DFT results

* As₂SSe₂ (R-3m, #166): B1WC theoretical smallest direct gap 1.018 eV
* RuPt4 (R-3m): LDA density of states within about 0.2 eV of the Fermi level 1.400 states/eV per atom
* HgPS₂Se (C2/m, #12), in the ZnPSeS₂ lattice: HSE06+D3 theoretical band gap 1.80 eV
* Al₅AsP₃Sb (R3m, #160): LDA volume 22.0 Å³ per atom